Calculated properties

r2SCAN+rVV10 gives PtPS (C2/c) a formation energy per atom of -0.61 eV atom⁻¹.
r2SCAN+rVV10 predicts that Ba3TeS2 (P-3m1) has a formation energy per atom of -2.31 eV atom⁻¹.
r2SCAN+rVV10 gives RbYTe5 (P4bm) a formation energy per atom of -0.82 eV atom⁻¹.
r2SCAN+rVV10 predicts that NbPSe (Immm) has a formation energy per atom of -0.86 eV atom⁻¹.
r2SCAN+rVV10 predicts that NaI·H2O (Pmma) has a formation energy per atom of -1.23 eV atom⁻¹.
r2SCAN+rVV10 gives MgNiBr6 (magnesium nickel bromide) (Pnn2) a formation energy per atom of -0.77 eV atom⁻¹.
r2SCAN+rVV10 predicts that disulphur dichloride (S2Cl2) (Fdd2) has a formation energy per atom of -0.24 eV atom⁻¹.
r²SCAN gives Nb2Ru3SnGe (R3m) a formation energy per atom of -0.40 eV atom⁻¹.
r2SCAN+U predicts that KFe3O6 (potassium iron oxide) (C2/m) has a formation energy per atom of -1.48 eV atom⁻¹.
r2SCAN+rVV10 gives TiVO4 (titanium vanadium oxide) (P21) a formation energy per atom of -3.01 eV atom⁻¹.
r²SCAN gives LaHSe (P63/mmc) a formation energy per atom of -1.76 eV atom⁻¹.
r²SCAN predicts that Dy6Nb5S16 (dysprosium niobium sulfide) (Cm) has a formation energy per atom of -1.95 eV atom⁻¹.